| formula | space group | case | method | remark | result |
|---|---|---|---|---|---|
| (110)-oriented SrTiO$_{3}$/SrHfO$_{3}$ perovskite superlattice | - | superlattice of 3 and 1 alternating cation planes, stress-free, P21, pseudocubic a ≤ b, clamped single domain at 0 K | LDA | the same calculation in r2SCAN+rVV10 missed its lab check; the cell is polar, so this may be a frozen ferroelectric's response; omits the quantum motion that keeps real SrTiO3 non-polar | effective dielectric permittivity across the layers for a field swing of ±1 MV/cm 75.3; polarization change ΔP$_{⊥}$ under 1 MV/cm applied normal to the layers 6.58 μC cm⁻²; volumetric energy density on charging to 1 MV cm⁻¹ perpendicular to the layer planes 3.27 J/cm³ |
| amorphous oxide with a metal composition of In:Ga:Zn = 1:1:2 | - | In atom (bonded to 5 O; 3.07 Å from the defect) at an O vacancy with one H 2.1 Å away (charge -1; as H on metal; the missing O was bonded to 2 Ga and 1 Zn; the metals nearest to the vacant site are Ga at 1.4 Å, Ga at 1.4 Å, Zn at 2.1 Å, In at 3.1 Å and Zn at 3.1 Å) | r²SCAN | such values missed their lab check, which had only other elements; a learned potential made the glass; metals trap two of the electrons, and in HSE06 such forms are almost never as stable as charge +1 | QCC C_Q for In-115 -323 MHz; quadrupole asymmetry parameter η 0.73 |
| a-In-Zn-O (cation ratio In:Zn = 5:1) | - | O atom (bonded to 3 In; 2.92 Å from the defect) at an O vacancy (charge +2; the missing O was bonded to 2 In and 2 Zn; nearest metals Zn at 2.3 Å, In at 2.4 Å, In at 2.4 Å, Zn at 2.7 Å and In at 3.8 Å) | LAK on r²SCAN geometries | such values missed their lab check; a learned potential made the glass; the sign means little, as η is near 1 | ¹⁷O quadrupole coupling constant (C_Q) -4.38 MHz |
| bare monoclinic ZrO2(-111) | - | surface Zr atom (bonded to 6 O, and to O of the adsorbate; 1.4 Å below the adsorbate-free surface's top heavy atom; one of 2 alike) beside reacted dicobalt hexacarbonyl tert-butylacetylene (rearranged), coverage 0.75 per nm² | r²SCAN on r²SCAN+rVV10 geometries | other products may be lower | net Bader charge of the zirconium atom in the ground state 2.64 e; q$_{Bader}$(Zr) with the core hole (hole charge included) 2.69 e; difference between the highest and lowest initial-state Zr 3d5/2 shifts of like atoms 0.10 eV |
| MgO | Fm-3m | B on Mg's site next to N on O's site, charge -1, spin 1/2, about Cs symmetry, nucleus: O with 6 Mg at 2.02 to 2.12 Å, 4.02 Å from the atom with the most spin | HSE06 | this charge is never the stable one | smallest-magnitude principal value of the ¹⁷O hyperfine tensor -6.87 MHz; intermediate-magnitude principal value of the ¹⁷O hyperfine tensor -6.93 MHz; ¹⁷O principal hyperfine coupling constant (largest in magnitude) -8.53 MHz; A$_{iso}$^core(¹⁷O) 0.24 MHz |
| reaction in water in which peracetic acid oxidizes the Si–Si bond of Si(OH)$_{3}$–SiH$_{2}$OH (a molecular model of silicon) | - | 3 extra explicit H2O, [etchant] = 1 M, multistep oxidation pathway | ωB97M-V/SMD//B3LYP-D4 | this method missed its lab check; a lower path may exist | gas-phase electronic contribution to ΔG‡ at 25 °C 57.3 kJ mol⁻¹; implicit-solvent correction to the activation free energy at 25 °C -39.8 kJ mol⁻¹; ΔZPVE term in ΔG‡ (25 °C) 9.7 kJ mol⁻¹; thermal enthalpy term in the activation free energy at 25 °C -4.8 kJ mol⁻¹; ΔG‡ − ΔH‡ at 25 °C (entropic term, −TΔS‡) 62.6 kJ mol⁻¹ |
| atomic H adsorbed on Ru(10-15) precovered with 5.9 Si per nm² | - | 1.35 nm² cell | rev-vdW-DF2 | - | adsorbate net charge from Bader charge analysis -0.25 e; adsorption-induced work function shift Δφ 0.00 eV; ω$_{max}$ of the adsorbate (harmonic) 1158 1/cm |
| bare Ge(100), with buckled dimers (p(2×2)) | - | reaction H2S → SH* + H* (dissociative adsorption), 1.28 nm² cell | rev-vdW-DF2//r²SCAN+rVV10 | r2SCAN+rVV10 missed its lab check on barriers | transition-state energy relative to the adsorbed state 0.23 eV; E$_{TS}$ relative to separated reactants -0.43 eV; E$_{a}$,rev 0.78 eV |
| aminated monoclinic HfO$_{2}$(001) covered with bridging NH$_{2}$ (3.8 per nm²) and bridging OH (3.8 per nm²) | - | band of the bend of NH bonded to three Hf (mixed with the twist of NH2 bonded to two Hf; bend of OH bonded to three Hf; the lower in wavenumber of 2 such; 2 modes per cell) at the reacting site after the step N-H* + HfCl4 → N-HfCl3* + HCl, cell area 1.1 nm² | rev-vdW-DF2 | such values missed their lab check in r2SCAN+rVV10; the product may have lower forms | intensity-weighted ⟨ν̃_harm⟩ 692 1/cm |
| amorphous Ga2O3 | - | reaction Ga-O + HCl → Ga-Cl + H-O of one molecule with one Ga-O bond, at one 1.85 Å bond picked as typical, with the attacked Ga bonded to 4 O, and the leaving O to 3 Ga at angles of 113° and 130° to the bond, in the product | r²SCAN+rVV10 | a learned potential made the glass; other bonds change too; the molecule falls apart with no barrier; the attacked bond doesn't fully break | net atomic charge on the attacked Ga (Bader) 1.92 e; QTAIM charge of the leaving O atom -1.29 e; Bader charge q of the Cl from the incoming molecule -0.62 e; net Bader charge on the transferring H 0.63 e |
| the aqueous cleavage of the Ga-N bond of Ga(OH)2(H2O)-NHGa(OH)2(H2O) (a cluster model of GaN) by oxalic acid | - | 3 further explicit waters, etchant at 1 mol/L, a path on which the metal first binds the new group | PBE0-D3(BJ)/SMD//B3LYP-D4 | this method missed its lab check; includes the metal's uptake of water; the metal may hold too few waters; forms with a further bridge, which can be much lower, were left out | G(reactant complex) − G(separated reactants) at 25 °C -30.9 kJ mol⁻¹; ΔG$_{TS1}$ referenced to the separate reactants (Ga–O bond making and H transfer, T = 25 °C) -6.1 kJ mol⁻¹; G$_{rel}$(TS2) at 25 °C (Ga–O bond making, isolated reactants = 0) -31.1 kJ mol⁻¹ |
| 3C-SiC | F$\bar{4}$3m | Co$_{\mathrm{Si}}$ defect, μ$_{tot}$(q = +1) = 0 μB, μ$_{tot}$(q = 0) = 1 μB | r²SCAN | from an extrapolated curve; such barriers missed their lab check, and real ones can be far lower | classical electron capture barrier at charge +1 from the configuration coordinate diagram 0.20 eV |